Computed values

Compound; Space group; Case; Theory; Remark; Isotropic ¹⁷O hyperfine coupling a [MHz]; Axial ¹⁷O hyperfine coupling b (A∥ = a + 2b) [MHz]; Quadrupole coupling eQVzz/h of ¹⁷O [MHz]; Net spin on the atom (in its Voronoi cell) [electrons]
low quartz (silicon(IV) oxide); -; C incorporated on the Si sublattice paired with Ge incorporated on the Si sublattice (CSi–GeSi), charge +1, spin 1/2, about C1 symmetry, nucleus: O with 1 Si at 1.66 Å, with the most spin; DD-PBE0 on HSE06 geometries; -; -49.2; -137; -16.2; 0.952
monoclinic HfO2; P21/c; interstitial H next to interstitial N, charge +1, spin 1/2, about C1 symmetry, nucleus: O with 1 N at 1.35 Å and 3 Hf at 2.17 to 2.33 Å, 1.35 Å from the atom with the most spin; PBEsol on HSE06 geometries; this charge is never the stable one; -10.1; -31.4; -10.2; 0.175